DFT results

## zinc-blende GaAs in F-43m, Mn on Ga's site, charge -1, spin 5/2, about Td symmetry, nucleus: As with 4 Ga at 2.45 to 2.46 Å, 10.13 Å from the atom with the most spin, mean of 12 alike
DD-PBE0 on HSE06 geometries results
⁷⁵As nuclear quadrupole coupling constant: -3.22 MHz
∫(ρ↑ − ρ↓) dV over the atom's Voronoi cell: 0.002 electrons